Simulation summary

GaAl7P2As6 (space group Pm) by r2SCAN => heat of formation -0.63 eV per atom